According to r2SCAN, intermetallic Mn₂MoGa in P4/mmm, #123 has a ρ × λ (worst axis) of 14.7 ×10⁻¹⁶ Ω m² and a current spin polarization of 19 %.
According to r²SCAN+rVV10, lanthanum nickel iodide (La₂Ni₂I) in P6̄m2, #187 has an average volume per atom of 25.6 A^3/atom.
At the r2SCAN level, Ba2CaUO6 in C2/m shows an average Bader charge of Ba of 1.59 e, an average Bader charge of Ca of 1.58 e, an average Bader charge of U of 2.92 e and an average Bader charge of O of -1.28 e.
At the r2SCAN level, intermetallic ScPdCu in I4mm, #107 shows a Sc 3d partial density of states at the Fermi level per eV per Sc atom of 0.92, a Pd 4d partial density of states at the Fermi level per eV per Pd atom of 0.15 and a Cu 3d partial density of states at the Fermi level per eV per Cu atom of 0.051.
According to r²SCAN+rVV10, C₁₄H₁₄F₃NO₂ in P1̄, #2 has an effective electron mass along a direction 8° from [010] of 5.0 m0, a CB effective mass me* at 8° from the a* direction of 7.1 m0 and a me* at 5° from c of 24 m0.
According to r²SCAN+U, SrLaCrSnO₆ in Pc, #7 has a magnetic moment per atom of 0.30 Bohr magnetons per atom.
According to r2SCAN, Sc2AuZn16 in R3m has a reflectance (λ = 450 nm) of 60 %, a reflectance (λ = 550 nm) of 56 %, a reflectance (λ = 633 nm) of 54 % and a reflectance (λ = 650 nm) of 55 %.
At the r²SCAN+rVV10 level, tantalum telluride (TaTe₅) in Cmcm, #63 shows a modulus of elasticity in shear of 12.0 GPa, an elastic modulus of 30.6 GPa, a lateral contraction ratio ν of 0.27, a theoretical density of 7.19 g/cm^3, a hydrostatic bulk modulus of 19.1 GPa and a universal elastic anisotropy index of 6.3.
At the r2SCAN level, intermetallic Sc₅TaCo₆ in Immm, #71 shows an elastic constant C44 of 71.0 GPa, an elastic constant C55 of 82.1 GPa and an elastic constant C66 of 71.1 GPa.
At the r²SCAN+U+rVV10 level, Fe₂SbCl₈ in C2/m, #12 shows an average Bader volume per Fe atom of 12.5 Å^3, an average Bader volume per Sb atom of 17.8 Å^3 and an average Bader volume per Cl atom of 31.3 Å^3.
According to r2SCAN, intermetallic TaIr₃ in P6₃/mmc, #194 has a reflectance (λ = 450 nm) of 54 %, a reflectance (λ = 550 nm) of 53 %, a reflectance (λ = 633 nm) of 52 % and a reflectance (λ = 650 nm) of 51 %.
At the r²SCAN+U+rVV10 level, sodium copper manganese bromide (Na₂CuMnBr₆) in P1, #1 shows a shortest Cu–Br bond length of 2.45 Å, a shortest Mn–Br bond length of 2.62 Å and a shortest Na–Br bond length of 2.79 Å.
At the r2SCAN level, CoTi2Se4 in C2/m shows an average Bader charge of Co of 0.63 e, an average Bader charge of Ti of 1.63 e and an average Bader charge of Se of -0.97 e.
At the r2SCAN level, intermetallic MgZrRh in Pnma, #62 shows a Vzz(Mg) of -0.68 ×10²¹ V/m², an asymmetry parameter η of the Mg EFG tensor of 0.61, an abs(CQ) for Mg of 3.25 MHz, a maximum magnesium nuclear quadrupole resonance (NQR) frequency of 0.918 MHz, a Vzz(Zr) of 1.77 ×10²¹ V/m² and an asymmetry parameter η of the Zr EFG tensor of 0.33.
According to r2SCAN, yttrium nickel copper phosphide (Y₂Ni₃CuP₄) in P4̄m2, #115 has an unscreened intraband plasma energy of 3.60 eV, a minimum principal-axis bare plasma energy ħω_p,min of 2.98 eV, a lowest plasmon energy of 18.47 eV, a total solar absorptance of an opaque surface of 46 %, a visible light transmission (VLT) through a 10 nm film of 25 % and a hyperbolic window width of 0.00 eV.
At the r²SCAN+U shifted to the HSE06 gap level, Sr2YUO6 in P21/c shows a direct-transition absorption onset at α = 1 × 10⁴ cm⁻¹ of 5.67 eV, a theoretical absorption onset relative to the band gap of 1.71 eV, a direct-transition absorption onset at α = 10 × 10⁴ cm⁻¹ of 5.80 eV, a direct-transition absorption coefficient α(589 nm) of 0.00 per μm and an ideal solar conversion efficiency of a 0.5 micron thick PV cell without phonon-assisted absorption of 0.0 %.